Calculations on the CsCl-type NiAl(110) / 12.1 Cl atoms per nm² / CsCl-type NiAl(110) junction (listed from the bottom up, close-packed rows parallel) with DFT (r2SCAN) (remark: this method missed its lab check; an idealized interface; the parted faces rebuild; a small or negative work is unsure; a lower structure may exist) yield a work of separation at the weakest cut of 0.04 J/m2. With r2SCAN+rVV10, we obtain for adsorbed TaCl5 on alpha-quartz SiO2(0001), 9.7 geminal SiOH/nm² (non-dissociative adsorption, θ = 0.70 nm⁻²) (remark: this method missed its lab check) an adsorption energy (negative if bound) of -1.03 eV. Calculations on polar orthorhombic (Pca21) HfO2 with uncompensated vacancies on 1.56% of the O sites ((111) film at +2% biaxial strain, Hf32O63 cell, uniform polarization reversal with the polar and spacer layers swapping roles) with DFT (r2SCAN) (remark: not checked against measurements) yield an energy difference between the reversed and initial states at fixed dopant positions of 9.0 meV per formula unit and a half the switched polarization along c of 46.8 μC cm⁻². Calculations on C2* decomposition to 2 C* over IrAl(110) with mixed Al–Ir termination with r2SCAN+rVV10//rev-vdW-DF2 (remark: not checked against measurements) yield an energy change of the surface reaction, each species adsorbed on its own of 1.42 eV. With DFT (r2SCAN), we obtain for an In atom (bonded to 6 O; 3.50 Å from the defect) at an O vacancy (charge 0; the missing O was bonded to 3 In and 1 Ga; nearest metals Ga at 1.6 Å, In at 1.8 Å, In at 2.4 Å, In at 2.7 Å and In at 3.4 Å) in non-crystalline In–Ga–Zn oxide with [In]:[Ga]:[Zn] = 3:1:1 (remark: not checked against measurements; a learned potential made the glass; with the core hole its sign may differ) an initial-state indium 1s core-electron binding energy minus its mean value in the film without defects of 0.03 eV and a change in the atom's initial-state In 1s binding energy on introducing the defect of 0.06 eV. With harmonic transition-state theory on rev-vdW-DF2, we obtain for the reaction cyclo[C(CH3)(O)CHCHCHCH]* → (MeCp)* + O* on Ru(0001) (remark: this method missed its lab check on barriers) a log10(k_f/s⁻¹) at 200 °C of 11.5, a log10(k_f/s⁻¹) at 300 °C of 11.7, a log10(k_f/s⁻¹) at 400 °C of 11.9 and a log10 of the reverse reaction rate per site in s⁻¹ at unit coverages and 300 °C of -1.6. Calculations on the gas-phase dissociative electron attachment e⁻ + CF3C≡CH → CF3 + C2H⁻ (parent molecule: 3,3,3-trifluoropropyne) with ωB97M-V//ωB97X-D3(BJ) (remark: not checked against measurements) yield a thermodynamic energy threshold E_thr at 0 K of 2.37 eV. Calculations on AlN (wurtzite), Zn content 16.7% and Zr content 16.7% of cation sites ((0001) film, in-plane biaxial strain -3%, a single quasi-random Al32Zn8Zr8N48 configuration) with r2SCAN+rVV10 yield a mean in-plane Born effective charge of N (plane normal to c) of -2.72 e and a mean Z*_∥(N), parallel to c of -2.85 e. Calculations on the point defect Ag_Sn in rutile stannic oxide (most stable configuration of each charge state) with hybrid DFT (HSE06) (remark: not checked against measurements) yield a relaxation volume in charge state +1 with the Fermi level at the valence band maximum of -3.6 Å³, a relaxation volume (charge state +1, electron reservoir at the CBM) of 5.2 Å³, a slope of defect formation energy vs. (001) biaxial tensile strain, charge state +1, Fermi level at VBM of 73 meV/% and a strain derivative of the defect formation energy under uniaxial tension along [100], charge state +1, Fermi level at the VBM of 15 meV/%. Calculations on an O vacancy holding one H in amorphous In-Zn oxide (In:Zn = 1:3) (average, 4 sites, each with 2 In + 2 Zn around it) with hybrid DFT (HSE06) (remark: a learned potential made the glass; not checked against measurements) yield a reaction energy per H for filling the vacancy from H2 gas (negative = favorable), charge state 0 when empty and +1 when filled, Fermi level at the CBM of -0.47 eV and a reaction energy per H for filling the vacancy from H2 gas (negative = favorable), charge state +2 when empty and +1 when filled, Fermi level at the CBM of -0.24 eV. Calculations on one H2O molecule in organosilicate glass (SiCOH) with 25% of the bridging O atoms replaced by CH2 (Si32C16O48H32 supercell) (deepest energy well in a single cell, centered 2.19 Å from the closest atom of the undisturbed matrix, with a closest contact of 1.96 Å between H and O) with PBE0-D3(BJ) on r2SCAN+rVV10 geometries (remark: not checked against measurements; the glass is a bond-switching model) yield an incorporation energy relative to the isolated gas species (negative if bound) of -0.47 eV. With B2GP-PLYP-D3(BJ)//ωB97X-D3(BJ), we obtain for the gas-phase dissociative electron attachment e⁻ + WO2(OiPr)2 → WO(OiPr)2⁻ + O (remark: not checked against measurements) a thermodynamic energy threshold E_thr at 0 K of 6.76 eV. With r2SCAN+rVV10, we obtain for the reaction Si-F + HF → Si-F + HF of one molecule with one Si-F bond in fluorinated silicate glass (SiOF) containing 7 at.% F (Si36F8O68 cell) (at one 1.58 Å bond picked for a low transition state, with the attacked Si bonded to F at 1.58, O at 1.60, O at 1.61 and O at 1.61 Å, and the leaving F to Si at 1.58 Å, the 1st of 2 such, in the product) (remark: the glass is a bond-switching model) an attacked-Si Bader charge of 3.28 e and a q_Bader(F of the molecule) of -0.84 e. With ωB97M-V/SMD//B3LYP-D4 with no outer waters, we obtain for the aqueous half-reaction [MoO2F2(OH)]⁻ + H⁺ + e⁻ ⇌ [MoOF2(OH)2]⁻ (remark: this method missed its lab check; the method's mean absolute error on like measurements is 0.49 V) an E° vs SHE of 0.35 V. Calculations on the thermal ALD process for RhAl with RhCl3 as the first precursor and Al(CH3)3 as the second reactant on Al- and Rh-co-terminated RhAl(110) (doses: 10 Pa for 2 s then 100 Pa for 10 s, with 5 s purges) with a mean-field microkinetic model on r2SCAN+rVV10//rev-vdW-DF2 (worse than guessing on published processes) (remark: this model missed its lab check; growth from the precursor alone may be false; saturation is unsure, as dense layers rebuild the surface; no growth of RhAl, with solid C favoured; that may be false, as this functional puts deposition too far uphill) yield a net number of Al atoms deposited per unit area per cycle at 100 °C of 0.00 atoms/nm² and a net number of Rh atoms deposited per unit area per cycle at 100 °C of 0.00 atoms/nm². Calculations on gaseous PdH(acac) (name: (acetylacetonato)hydridopalladium) with ωB97M-V//ωB97X-D3(BJ) (remark: not checked against measurements) yield a VIE of 8.46 eV, an AIE (cation rearranges) of 6.46 eV, a vertical first electron affinity of 1.12 eV, an adiabatic electron affinity (EA_a) of 1.71 eV and a VDE (anion) of 2.25 eV. With rev-vdW-DF2, we obtain for a (10-10) slab of WAl5 [#182] (outer planes as cut: Al4/Al3W/Al3W/Al4 at depths of 0.0/1.4/2.8/4.2 Å) (remark: not checked against measurements) a surface energy (at mid-range chemical potentials) of 1.50 J/m2, a surface energy (Al-poor limit) of 1.55 J/m2 and a surface energy (Al-rich limit) of 1.45 J/m2. With PBE0-D3(BJ), we obtain for the gas-phase reaction ZnCl(OEt) → ZnHCl + MeCHO (remark: not checked against measurements) a single-step enthalpy barrier at 298 K of 138.1 kJ/mol and a single-step entropy of activation, ΔS‡, at 298 K and 1 bar of -9 J/(mol K). Calculations on the reaction O-H* + HfCp2Cl2 → O-Hf(C5H5)2Cl* + HCl (HfCp2Cl2 = dichlorobis(cyclopentadienyl)hafnium) on hydroxylated monoclinic ZrO2(-111), with 4.5 bridging OH per nm² (1.33 nm² cell) with ωB97M-V//r2SCAN+rVV10 (remark: not checked against measurements) yield an E(separated products) − E(separated reactants) of -0.71 eV. Calculations on one Ca atom on free-standing graphene with a divacancy whose 4 rim atoms are replaced by O with RPBE on r2SCAN+rVV10 geometries (remark: the same calculation in r2SCAN+rVV10 missed its lab check) yield a binding energy at the most stable site, relative to the free atom (positive = bound) of 2.01 eV, a saddle-point energy for passing through, measured from the free-atom limit of -0.14 eV, an energy change from an adatom on the pristine sheet to the most stable site of -1.65 eV and an energy relative to an adatom on the pristine sheet at the transition state for passing through of 0.22 eV. Calculations on the gas-phase reaction WF6 + H2 → WHF5 + HF with ωB97M(2)//PBE0-D3(BJ) (remark: not checked against measurements) yield a 298 K reaction enthalpy of 157.8 kJ/mol. With hybrid DFT (HSE06), we obtain for C interstitial near SiO2 on polar-face 4H-SiC (depth 0.9 Å in a-SiO2 from interface 2 with the C face (000-1) of 4H-SiC, bonding 2O+1Si (charge +1) and 2O+2Si (charge -2)) (remark: one site in one model; the defect moves or rebonds away from this site) a total spin magnetization in charge state +1 of 1 μ_B, a distance from the C atom to its nearest bonded neighbor, O, in the +1 charge state of 1.272 angstrom, an intrinsic atomic orbital charge, C atom, q = +1 of 0.32 e and a maximum Hirshfeld spin moment on a single atom (C), charge state +1 of 0.50 μ_B. With r2SCAN with HSE06 band edges, we obtain for Ag on Ga's site in α-Ga2O3 [R-3c] (remark: such peaks were too low in GaN) a vertical emission energy for radiative hole capture by the -1 state of 1.86 eV. Calculations on the point defect Mo_i in sinoite (disilicon dinitride oxide) with r2SCAN with HSE06 band edges (remark: a lower state may be missing; less sure for a partly filled d or f shell; an unsure finite-size correction; a charge may not be stable; the host's gap may be too narrow) yield an ε(2-/3-) − E_v of 5.58 eV and an E_c − ε(2-/3-) of 1.04 eV. With ωB97X-D3(BJ), we obtain for gaseous MnMe⁻ (sextet, anion of: methylmanganese) a distance between Mn and C of 2.167 angstrom. Calculations on the gas-phase dissociation GeBr3I → GeBr2I + Br with r2SCAN-D4//ωB97X-D3(BJ) (remark: not checked against measurements) yield a bond dissociation energy at 0 K of 2.93 eV. With transition-state theory on HSE06-D3(BJ)//r2SCAN+rVV10, we obtain for the reaction O-H* + Ru(tmm)(CO)3 → O-Ru(CO)3(tmm·H)* (Ru(tmm)(CO)3 = tricarbonyl(trimethylenemethane)ruthenium) on OH/4H-SiC(0001) (one OH on every first-layer Si) (in-plane cell area 0.98 nm², pressure of the gas 10 Pa) (remark: r2SCAN+rVV10 missed its lab check on sticking probabilities; on the hexagonally stacked one of this polytype's two terraces; with estimated vibrations) a log10 of the rate constant from the adsorbed state in s⁻¹ at 250 °C of -5.8. Calculations on the surface reaction IrCl(CO)3(ads) + SiI3(ads) → Ir(CO)3(ads) + SiClI3(ads) on Si-terminated IrSi(011) (lattice parameters b < a < c) with r2SCAN+rVV10//rev-vdW-DF2 (remark: the same calculation in rev-vdW-DF2 missed its lab check; further bonds break past the saddle) yield an activation barrier with respect to the separately adsorbed reactants of 1.39 eV. Calculations on the reaction HfCp2Me2 → C12H15Hf* + H* (by C-H scission; HfCp2Me2 = bis(cyclopentadienyl)dimethylhafnium) on bare TiSi2 (C54) (001) (surface cell area 1.57 nm²) with optB88-vdW//r2SCAN+rVV10 (remark: r2SCAN+rVV10 missed its lab check on barriers; the slab has a lower form) yield an energy of the transition state with respect to the separated reactants of -0.77 eV and a largest barrier from a minimum on the path itself of 0.86 eV. Calculations on Co(CH2CHCH2)(CO)3 adsorbed on Co/Si-terminated CoSi2(110) with RPBE//rev-vdW-DF2 (remark: the same calculation in rev-vdW-DF2 missed its lab check) yield an adsorption energy E_ads (negative = bound) of 0.31 eV and a formation energy referenced to solid Co and gas-phase CH4, H2O and H2 of 9.93 eV. Calculations on TaReSi [#189] (DFT-r2SCAN optimised crystal structure) with PBEsol + Boltzmann transport with a constant mean free path (remark: the same calculation in r2SCAN missed its lab check; the mean Hall coefficient's sign depends on the scattering that is assumed; may not be converged) yield a low-field ordinary Hall constant at 295 K for a field applied along the a direction (positive if hole-like) of 1.65 ×10⁻¹⁰ m³/C, an ordinary weak-field Hall coefficient at 295 K with the field along the c axis (negative for electron-like carriers) of -0.079 ×10⁻¹⁰ m³/C and an ordinary R_H at 295 K (low-field limit, directional average, negative if electron-like) of 1.07 ×10⁻¹⁰ m³/C. With PBEsol ΔSCF on r2SCAN+rVV10 geometries, we obtain for a C atom (bonded to H, 2 C and Zr; one of 5 alike) of intact adsorbed ZrCp(NMe2)3 on bare amorphous InGaZnO4 (coverage 0.86 per nm²) (remark: its lab check passed, but had no case like this; one small patch, and a learned potential made the glass; at best metastable, as a reacted form is lower) a C 1s core-level binding energy (CLBE, from the surface's pre-adsorption vacuum level, aligned to one measured peak) of 290.73 eV.